Q: What does vdW-DF2 give for atomic sulfur adsorbate on unpassivated RuAl(110) (coverage 1.00 per nm²)?
A: The shortest bond from adsorbate S to surface Ru is 2.38 Å.